{"compound": "Ba-Pt-Ga compound BaPtGa", "space_group": "P-6m2, #187", "method": "PET-MAD-S 1.6 (machine-learned potential)", "lowest optical phonon at the zone centre (negative if imaginary) [cm⁻¹]": 74.72}
{"compound": "sodium aluminum selenide (NaAlSe2)", "space_group": "C2, #5", "system": "[010] axis strained uniaxially by -1.2%", "method": "MACE-MPA-0 (machine-learned potential)", "energy relative to the unstrained cell [meV/atom]": 0.329, "uniaxial stress, positive in tension [GPa]": -0.240}
{"compound": "yttrium tantalum niobium silicide (Y2TaNbSi2)", "space_group": "P-4m2, #115", "method": "PET-OMat-S (machine-learned potential)", "lowest optical phonon at the zone centre (negative if imaginary) [cm⁻¹]": 121.9}
{"compound": "Ag2ZnSnS4", "space_group": "I-4", "method": "r²SCAN+SOC", "remark": "doubtful: it includes the strain energy of another functional's geometry", "energy of formation [eV/atom]": -0.52}